We ran r²SCAN on Ni9In2Sb in P4/mmm, tetragonal and found that its lattice constant a is 3.691 Å and its lattice constant c is 11.09 Å. When ZrSSe in P63mc, hexagonal is calculated with r2SCAN+D3(BJ), the lattice constant a is 3.733 Å and the lattice constant c is 12.16 Å. We ran r²SCAN on Au substituting for Zn (site 4 of 5) in MgZn5S3Se3 in Cm (1 in 15) and found that its lattice constant a is 14.69 Å, its lattice constant b is 3.919 Å, its lattice constant c is 9.438 Å, its mean distance from the doped site to its 4 nearest neighbours is 2.556 Å and its change in volume per atom is 0.634 %. When Bi substituting for Si (5-fold site) in TbIrSi3 in I4mm (1 in 15) is calculated with GGA-PBEsol, the lattice constant a is 4.211 Å, the lattice constant c is 9.837 Å, the mean distance from the doped site to its 5 nearest neighbours is 2.790 Å and the change in volume per atom is 3.977 %. We ran r²SCAN on NbNi2Zn3 in P4/mmm, tetragonal and found that its lattice constant a is 2.845 Å, its lattice constant c is 9.630 Å, its density is 8.659 g/cm³, its mean distance to the nearest neighbour is 2.524 Å and its shortest distance between two atoms is 2.463 Å. We ran HSE06 on Tl2ReCl2Br4 in C2/m, monoclinic (remark: not the ground state) and found that its lattice constant a is 12.56 Å, its lattice constant b is 7.439 Å, its lattice constant c is 7.564 Å, its density is 5.790 g/cm³, its mean distance to the nearest neighbour is 2.643 Å and its β of the conventional cell is 126.9 °. We ran r²SCAN on HgZnS2 in Pm and found that its lattice constant a is 6.915 Å, its lattice constant b is 3.977 Å and its lattice constant c is 9.880 Å. When lithium replacing nickel (next to 3 Co and 9 Ni) in FeCo2Ni4 in R3m, rhombohedral (with 25% lithium) is calculated with r²SCAN, the lattice constant a is 2.478 Å, the lattice constant c is 43.67 Å, the mean distance from the doped site to its 12 nearest neighbours is 2.546 Å and the change in volume per atom is 2.864 %. We ran r²SCAN on Ru6Pt in P-3m1, trigonal and found that its lattice constant a is 2.711 Å and its lattice constant c is 30.26 Å. When oxygen replacing nitrogen (site 1 of 4) in Hf2Ti5N7 in R-3m, rhombohedral (with 3.57% oxygen) is calculated with r²SCAN, the lattice constant a is 3.057 Å, the lattice constant c is 52.45 Å, the mean distance from the doped site to its 6 nearest neighbours is 2.288 Å and the change in volume per atom is -0.011 %. When selenium replacing sulfur (3-fold site) in K2SrZn2S4 in C2/m, monoclinic (substituted fraction x = 1/24) is calculated with HSE06, the lattice constant a is 15.86 Å, the lattice constant b is 4.049 Å, the lattice constant c is 8.001 Å, the mean distance from the doped site to its 3 nearest neighbours is 2.561 Å and the change in volume per atom is 0.300 %. When selenium replacing sulfur (next to 3 Re) in Re3SnS4Te4 in R3m, rhombohedral (substituted fraction x = 1/16) is calculated with r²SCAN, the lattice constant a is 7.090 Å, the lattice constant c is 20.69 Å, the mean distance from the doped site to its 3 nearest neighbours is 2.468 Å and the change in volume per atom is 0.113 %. When sulfur replacing chlorine (site 2 of 2) in Na2CaPbCl6 in R3, rhombohedral (substituted fraction x = 1/18) is calculated with HSE06, the lattice constant a is 7.134 Å, the lattice constant c is 19.16 Å, the mean distance from the doped site to its 4 nearest neighbours is 2.938 Å and the change in volume per atom is 0.659 %. When nickel replacing cobalt in Ta3Co in Pm-3n, cubic (substituted fraction x = 1/8) is calculated with r²SCAN, the lattice constant a is 5.052 Å, the mean distance from the doped site to its 12 nearest neighbours is 2.836 Å and the change in volume per atom is 0.129 %. We ran GGA-PBEsol on FeCo5 in P-62m, hexagonal and found that its lattice constant a is 4.261 Å, its lattice constant c is 4.009 Å, its density is 9.232 g/cm³, its mean distance to the nearest neighbour is 2.452 Å and its shortest distance between two atoms is 2.449 Å. We ran r²SCAN on Re substituting for Ta (7-fold site) in Ta3B4 in Immm (1 in 15) and found that its lattice constant a is 3.126 Å, its lattice constant b is 3.270 Å, its lattice constant c is 14.00 Å, its mean distance from the doped site to its 7 nearest neighbours is 2.376 Å and its change in volume per atom is -0.781 %.